Simulation summary

compound	symmetry	case	method	G [GPa]	tensile modulus [GPa]	experiment
ZnAu2O4	#15	-	r2SCAN	48.3	128	-
Zr2Pd2GaBi	#115	-	r2SCAN	53	140	-
Cs2Rb2(N3)3Cl	#201	-	r2SCAN	9	23	-
CaHo3Ni4B16	I4mm	-	PBEsol	141	340	-
Tl3(BH4)Cl2	#156	-	vdW-DF-cx	5.8	15.8	-
CsCl2F	#123	-	r2SCAN+rVV10	6.7	18.2	-
LiTbMo2O8	C2	-	r2SCAN	21.7	59.2	-
Na2Pd4CdIn	#123	-	r2SCAN	32	87	-
ErPt2B2C	#139	-	r2SCAN	87	232	-
CsRbSeO3	#164	-	r2SCAN	11	28	-
Mg2Ir5SiB2	P4/mbm	-	r2SCAN	125.6	324	-
brannerite-type zinc metavanadate	-	-	r2SCAN+rVV10	51	131	-
CuBeF4	#14	-	r2SCAN+rVV10	27	67	-
Li2PbZrF8	#82	-	r2SCAN	17	47	-
ScInO2	#166	-	r2SCAN+rVV10	71	181	-
CeP2O7	#148	no spin	r2SCAN	18	42.7	-
CuAu2NbS4	#111	-	r2SCAN	22	56	-
L12 PdCu3	Pm-3m	-	r2SCAN	52	142	-
Ba3Ti3O6(BO3)2	P31m	-	r2SCAN	48	128	-
SrPdF4	I4/mcm	-	r2SCAN	24	65	-
NaAlSiO4	#82	-	r2SCAN	36	90.4	NaAlSiO4 (nepheline, P63): shear modulus = 28.2 GPa (natural mineral, Southeast Tuva), Young's modulus = 77.4 GPa (natural mineral, Vishnevya Mts)
Cs2LiAlSb2	Ibam	-	r2SCAN+rVV10	10.9	27.7	-
kappa-sodium disilicate	-	-	r2SCAN	33	79	Na2Si2O5 (amorphous): shear modulus = 22.9 GPa, Young's modulus = 60.3 GPa
TlSeCl	#1	-	r2SCAN+rVV10	8.4	22.3	-
MnZrN2	#13	-	r2SCAN	80.9	212	-
YPd2Sn	Fm-3m	-	r2SCAN	21	59	-
La2CeO5	#166	no spin	r2SCAN	53.6	143	-
Cd2ScTaO6	#14	-	r2SCAN	84	220	-
BaSbSe2I	#62	-	r2SCAN+rVV10	14.5	37.4	-
OsSi2 (osmium disilicide)	#12	-	r2SCAN	148	363	-
KAlSiS4	I-4	-	r2SCAN	16.5	41.5	-
ZrCoC2	Amm2	-	r2SCAN	113	293	-